{"formula": "PbZn7O8", "sg": "P3m1", "xc": "MACE-MPA-0+D3(BJ) (machine-learned potential)", "enthalpy of formation [eV/atom]": -1.46}